Calculated properties

Compound & Case & Functional & Peak retarding force on the recoiling hydrogen atom [eV/Å] & Upward displacement of the H atom at maximum force [angstrom] & Outgoing angle θ$_{out}$ measured from the normal as the H gets clear of the surface [°] & in-plane E$_{k}$ of the H recoil as it escapes the surface [eV] & Slab kinetic energy as the H atom clears the surface [eV] & Greatest atomic displacement in the substrate at the instant the recoiling H escapes [angstrom] \\
\hline
Si(111), with one CH3 on each top Si atom & recoil ejection of H from the surface, 5.272 eV H recoil perpendicular to and away from the surface, outermost site, 1 H–C surface bond, cell area 1.15 nm², 0 K, one run & r2SCAN molecular dynamics & 3.91 & 0.88 & 58 & 0.16 & 0.26 & 0.65 \\
clean Ru(0001) + 1.3 H/nm² & recoil ejection of H from the surface, 0.76 nm² slab at 0 K, outermost H with 3 bonds to substrate Ru, launched at 3.067 eV along the outward normal, single run & r2SCAN molecular dynamics & 2.02 & 0.98 & 1 & 0.00 & 0.01 & 0.01 \\
α-quartz SiO2(0001) with 9.7 geminal silanols per nm² & recoil ejection of H from the surface, 7.591 eV H recoil perpendicular to and away from the surface, outermost site, 1 H–O surface bond, cell area 1.44 nm², 0 K, one run & r2SCAN molecular dynamics & 5.17 & 1.15 & 63 & 1.37 & 0.14 & 0.19 \\
Si0.5Ge0.5(100), with OH on each dimer's Si and H on its Ge, on alternate sides of the row & recoil ejection of H from the surface, 5.239 eV H recoil perpendicular to and away from the surface, outermost site, 1 H–O surface bond, cell area 1.22 nm², 0 K, one run & r2SCAN molecular dynamics & 5.39 & 0.62 & 59 & 0.48 & 0.22 & 0.20 \\